Computed values

compound	symmetry	theory	result
Ta₂NiTe₂O₁₀	P-1, triclinic	r2SCAN+U	shortest Ta–O bond length 1.83 Å; shortest Te–O bond length 1.91 Å; shortest Ni–O bond length 2.03 Å
YbAu3	Pmmn	r2SCAN	smallest gold–gold separation d_min 2.95 Å; shortest Yb–Au bond length 2.99 Å
CuLu₂BaO₅	Pnma, orthorhombic	r2SCAN+U	shortest Cu–O bond length 1.97 Å; shortest Lu–O bond length 2.22 Å; shortest Ba–O bond length 2.61 Å
Al₃Ni₄Ge	R3, rhombohedral	r2SCAN	shortest Ni–Ge bond length 2.35 Å; shortest Ni–Al bond length 2.41 Å